Computed values

* monoclinic Cu2HgS3SiTe (space group No. 8), magnesium interstitial: the study of a defect (r2SCAN, against HSE06's band edges) ΔH_f of the defect at E_F = E_VBM + E_g/2 in its most favorable growth limit 2.00 eV, energy to form the interstitial from its elemental reservoir at a mid-gap Fermi level -0.51 eV
* Te7O6F30 (space group R-3), Mn on Te's site: the study of a defect (r2SCAN+rVV10, against HSE06's band edges) ΔH_f of the defect at E_F = E_VBM + E_g/2 in its most favorable growth limit 3.81 eV
* NdAsO4 (space group I41/amd), C on As's site: the study of a defect (r2SCAN+rVV10, against HSE06's band edges, with one trapped carrier's self-interaction removed) ΔH_f of the defect at E_F = E_VBM + E_g/2 in its most favorable growth limit 2.41 eV
* monoclinic copper germanium sulfide, bromine interstitial: the study of a defect (r2SCAN, against HSE06's band edges) ΔH_f of the defect at E_F = E_VBM + E_g/2 in its most favorable growth limit 4.15 eV, energy to form the interstitial from its elemental reservoir at a mid-gap Fermi level 3.07 eV
* wurtzite InAs (space group P63mc), Co on In's site: the study of a defect (r2SCAN, against HSE06's band edges) ΔH_f of the defect at E_F = E_VBM + E_g/2 in its most favorable growth limit 1.42 eV
* monoclinic Cd3SSe2 (space group No. 9), hydrogen interstitial: the study of a defect (r2SCAN+rVV10, against HSE06's band edges) ΔH_f of the defect at E_F = E_VBM + E_g/2 in its most favorable growth limit 1.31 eV
* LaAg5F8 (space group I-4m2), Pb on La's site: the study of a defect (r2SCAN, against HSE06's band edges, with one trapped carrier's self-interaction removed) ΔH_f of the defect at E_F = E_VBM + E_g/2 in its most favorable growth limit -0.15 eV, E_form (lowest-energy defect site, midgap E_F, growth conditions favouring the defect) -0.15 eV
* rhombohedral Ga7Te10 (space group No. 155), niobium substituting for tellurium: the study of a defect (r2SCAN+rVV10, against HSE06's band edges) ΔH_f of the defect at E_F = E_VBM + E_g/2 in its most favorable growth limit 4.00 eV
* Ba7Sr5Mo4N16 (space group P21), Ru on Mo's site: the study of a defect (r2SCAN, against HSE06's band edges) ΔH_f of the defect at E_F = E_VBM + E_g/2 in its most favorable growth limit 0.49 eV
* orthorhombic Ag2Se3Si (space group No. 36), gallium substituting for silicon: the study of a defect (r2SCAN+rVV10, against HSE06's band edges) ΔH_f of the defect at E_F = E_VBM + E_g/2 in its most favorable growth limit -0.09 eV
* monoclinic Cl9NW2 (space group No. 14), selenium interstitial: the study of a defect (r2SCAN+rVV10, against HSE06's band edges, with one trapped carrier's self-interaction removed) ΔH_f of the defect at E_F = E_VBM + E_g/2 in its most favorable growth limit 0.49 eV, energy to form the interstitial from its elemental reservoir at a mid-gap Fermi level 0.49 eV
* tetragonal CdP4Si2Zn (space group No. 82), chromium substituting for silicon: the study of a defect (r2SCAN, against HSE06's band edges) ΔH_f of the defect at E_F = E_VBM + E_g/2 in its most favorable growth limit 1.29 eV, E_form (lowest-energy defect site, midgap E_F, growth conditions favouring the defect) 1.29 eV
* triclinic ordered Hf0.75Zr0.25O2 (space group No. 2), fluorine interstitial: the study of a defect (r2SCAN, against HSE06's band edges) ΔH_f of the defect at E_F = E_VBM + E_g/2 in its most favorable growth limit 1.14 eV, energy to form the interstitial from its elemental reservoir at a mid-gap Fermi level -1.66 eV
* C (space group Fd-3m), Cd on C's site: the study of a defect (r2SCAN, against HSE06's band edges) ΔH_f of the defect at E_F = E_VBM + E_g/2 in its most favorable growth limit 16.02 eV
* tetragonal CuGaTe4Zn2 (space group No. 121), cobalt substituting for gallium: the study of a defect (r2SCAN, against HSE06's band edges) ΔH_f of the defect at E_F = E_VBM + E_g/2 in its most favorable growth limit 0.10 eV
* 14H-silicon carbide (space group No. 156), beryllium interstitial: the study of a defect (r2SCAN, against HSE06's band edges) ΔH_f of the defect at E_F = E_VBM + E_g/2 in its most favorable growth limit 1.82 eV, energy to form the interstitial from its elemental reservoir at a mid-gap Fermi level 1.69 eV